When hafnium vanadium sulfide (Hf2VS6) (R-3) is calculated with r2SCAN+D3(BJ), the atomic volume is 20.5 Å³/atom.
When the Co-Cu-Al compound Co3Cu3Al2 (Amm2) is calculated with DFT-PBEsol, the unit cell dimension a is 4.094 angstrom, the cell parameter along the b axis is 5.037 angstrom, the lattice parameter c is 8.782 angstrom, the mass density is 7.727 g/cc, the mean NN distance is 2.490 angstrom and the minimum first-shell distance around Al is 2.501 angstrom.
When CS14 (R-3m) is calculated with DFT-r2SCAN, the computed band-gap energy is 2.76 eV.
When H4MnP3NS6 (R3) is calculated with PET-OMat-S (machine-learned potential) (remark: without LO-TO splitting), the highest-frequency Γ mode without LO–TO splitting is 3295 cm-1.
When the W-Mo-Ru-Co compound WMoRuCo5 (P1) is calculated with PET-OMat-S (machine-learned potential), the compression modulus is 245 GPa.
We ran DFT-PBEsol on niobium chromium germanide (NbCr6Ge6) (P6/mmm) and found that its atomic volume is 13.4 Å³/atom.
We ran PET-MAD-S 1.6 (machine-learned potential) on sodium hafnium fluoride (Na2HfF6) (P-31m) and found that its Hill-averaged shear modulus G_H is 25.15 GPa, its Young's modulus E in the Hill approximation is 64.41 GPa, its elastic modulus C11 is 70.53 GPa, its elastic modulus C12 is 29.67 GPa, its elastic modulus C13 is 41.29 GPa and its elastic modulus C33 is 78.72 GPa.
When the Ru-Ir-Co compound Ru4IrCo (P3m1) ([11-20] axis strained uniaxially by -2.4%) is calculated with PBEsol+SOC, the density of states within about 0.2 eV of the Fermi energy is 0.892 states/eV per atom, the largest single-site spin moment (m_max) is 1.222 Bohr magnetons and the highest atom-resolved orbital moment m_L in absolute value is 0.056 Bohr magnetons.